Computed values

| crystal | system | method | remark | result |
|---|---|---|---|---|
| single oxygen vacancy with 2 extra H near the amorphous SiO₂/amorphous InGaZnO₄ heterointerface (model 2) | 6.6 Å into the a-InGaZnO₄ from interface 1 | HSE06 | one site in one model; a nearby site is lower; a lower state of another sort isn't counted; a lower structure may be missing; the passivant doesn't stay bonded at the defect; includes a wider rearrangement of the stack; an unsure charge correction; not checked against measurements | binding energy of 2 H relative to free atoms (positive = bound), with the Fermi level at the valence band maximum of amorphous InGaZnO₄ 13.97 eV; energy released on binding 2 free H atoms, for EF at mid-gap of amorphous InGaZnO₄ 11.35 eV |
| V_O + 2 H near the a-Al₂O₃/a-InGaZnO₄ interface | 1.5 Å into the a-InGaZnO₄ from interface 1 | HISS | one site in one model; a nearby site is lower; a lower state of another sort isn't counted; a lower structure may be missing; not checked against measurements | Eb relative to 2 free H atoms (positive if bound), at fixed charge q = +2 6.06 eV |
| V_O + 2 H near the a-Al₂O₃/a-InGaZn₄O₇ interface | 0.1 Å into the a-Al₂O₃ from interface 1 | HISS | one site in one model; a nearby site is lower; a lower state of another sort isn't counted; a lower structure may be missing; the passivant doesn't stay bonded at the defect; not checked against measurements | binding energy of 2 H relative to free atoms (positive = bound), with the Fermi level at the valence band maximum of amorphous InGaZn₄O₇ 10.07 eV; energy released on binding 2 free H atoms, for EF at mid-gap of amorphous InGaZn₄O₇ 6.68 eV |
| V_O + 2 H near the a-HfO₂/a-InGaZn₄O₇ interface | 5.4 Å into the a-HfO₂ from interface 1 | r2SCAN | one site in one model; the defect moves or rebonds away from this site; a lower structure may be missing; not checked against measurements | Eb relative to 2 free H atoms (positive if bound), at fixed charge q = +2 4.43 eV |
| V_O + 2 H near the a-HfO₂/a-In₂O₃ interface | 1.3 Å into the a-In₂O₃ from interface 1 | HISS | one site in one model; a nearby site is lower; a lower state of another sort isn't counted; a lower structure may be missing; the passivant doesn't stay bonded at the defect; not checked against measurements | binding energy of 2 H relative to free atoms (positive = bound), with the Fermi level at the valence band maximum of amorphous In₂O₃ 10.64 eV; energy released on binding 2 free H atoms, for EF at mid-gap of amorphous In₂O₃ 7.68 eV; total binding energy with respect to 2 isolated H atoms (positive = stable), Fermi level at the a-In₂O₃ conduction band edge 4.71 eV |
| V_O + 2H near the interface of a-Al₂O₃ on bixbyite In₂O₃(001) | 5.2 Å into the a-Al₂O₃ from interface 1 | HSE06 | one site in one model; the defect moves or rebonds away from this site; not checked against measurements | binding energy (positive if bound) relative to 2 free H atoms (Fermi level at the CBM of bixbyite In2O3) 6.07 eV |
| V_O + 2 H near the a-HfO₂/a-InGa₃Zn₂O₈ interface | 5.8 Å into the a-HfO₂ from interface 1 | HSE06 | one site in one model; a lower structure may be missing; the passivant doesn't stay bonded at the defect; not checked against measurements | binding energy of 2 H relative to free atoms (positive = bound), with the Fermi level at the valence band maximum of amorphous InGa₃Zn₂O₈ 11.08 eV; energy released on binding 2 free H atoms, for EF at mid-gap of amorphous InGa₃Zn₂O₈ 8.22 eV; total binding energy with respect to 2 isolated H atoms (positive = stable), Fermi level at the a-InGa₃Zn₂O₈ conduction band edge 5.36 eV |